Calculated properties

Y2Au3GaAl4 (P-4m2) / r2SCAN / R at λ = 450 nm: 50 % / R at λ = 550 nm: 49 % / R at λ = 633 nm: 51 % / R at λ = 650 nm: 52 %